Calculated properties

Task: estimate the DFT (LDA) result for an In2AlPAs2(010) slab (space group #8) (8.4 Å slab).
Answer: computed band-gap energy 1.18 eV

Task: estimate the DFT (LDA) result for a sheet of GeCrTe3 (space group R-3) (2 layers).
Answer: CBM depth below vacuum 4.91 eV

Task: estimate the HSE06@PBE result for a GeSiO4(100) slab (space group #65) (9.1 Å slab).
Answer: computed band-gap energy 4.52 eV

Task: estimate the DFT-PBE result for GaAlPSb (space group R3m) (remark: doubtful).
Answer: near-Fermi-level density of states (DOS, window half-width ≈ 0.2 eV) 0.029 states/eV per atom

Q: What does DFT-r2SCAN give for a sheet of Mo2S3Se (space group P21/m) (2 layers)?
A: The CBM depth below vacuum is 4.04 eV.

Task: estimate the PBE+D3(BJ) result for ZrTiTe4 (space group #12).
Answer: crystallographic density Dx 6.700 g/cm3, avg. NN distance rNN 2.796 Å, lattice parameter a 14.49 Å, length of lattice vector b 3.786 Å, unit-cell parameter c 6.568 Å and angle between the a and c axes of the conventional cell 116.7 deg

Q: What does r2SCAN+D3(BJ) give for a 2D sheet of AlCl3 (space group #12) (2-layer)?
A: The cleavage energy Ecl is 0.20 J m-2.

Q: What does DFT-r2SCAN give for Si8CGe7 (space group #38)?
A: The lattice parameter a is 3.821 Å, the length of lattice vector b is 15.24 Å and the unit-cell parameter c is 10.79 Å.

Q: What does DFT-r2SCAN give for CoSe (space group #164)?
A: The near-Fermi-level density of states (DOS, window half-width ≈ 0.4 eV) is 0.784 states/eV per atom.

Task: estimate the DFT-PBE result for a hexagonal CdTe(10-10) slab (12.1 Å slab).
Answer: specific surface energy 0.18 J m-2

Task: estimate the DFT-r2SCAN result for a KInS2(11-20) slab (space group #166) (5.8 Å slab).
Answer: valence band maximum below the vacuum level 4.76 eV

Task: estimate the DFT-PBEsol result for a TaTiRu2(110) slab (space group #123) (6.6 Å slab).
Answer: work function 4.67 eV

Task: estimate the PBE+D3(BJ) result for a 2D sheet of In5GaSe5S (space group #8) (1-layer) (remark: doubtful).
Answer: valence band maximum below the vacuum level 5.91 eV

Task: estimate the DFT-r2SCAN result for a neutral missing oxygen atom (Va_O) (2-fold site) in MgV2O6 (space group #38) (36 atoms per supercell).
Answer: computed E_gap (HOMO-LUMO) 0.000 eV

Q: What does AM05 give for scandium substituting for lanthanum (ScLa) in LaYAl2O6 (space group #44) (1 of 4 replaced) (remark: doubtful: it includes the strain energy of another functional's geometry)?
A: The substitution energy E_sub is 1.18 eV.

Q: What does PBE+D3 give for a thortveitite-type Mg2As2O7(110) slab (space group #12) (10.4 Å slab)?
A: The CBM depth below vacuum is 4.11 eV.